{"compound": "cubic Ca6TiO8", "space_group": "No. 225", "method": "r²SCAN", "r2SCAN-calculated ε_inf": 3.58}
{"compound": "MgZnGe2As4", "space_group": "I-4", "method": "an optimally tuned hybrid (PBE-based)", "tuned short-range Hartree–Fock exchange fraction [%]": 25.5, "position variance ⟨r²⟩ − ⟨r⟩² of the tuning Wannier function [Å²]": 3.42}
{"compound": "orthorhombic Sc3BO6", "space_group": "No. 62", "method": "G₀W₀@r2SCAN, before the exciton", "computed G0W0 band gap without excitonic effects [eV]": 7.04}
{"compound": "Y6ZrO12", "space_group": "R-3", "system": "(21-31) surface", "method": "r²SCAN", "remark": "may be polar", "surface energy per unit area [J/m2]": 0.88}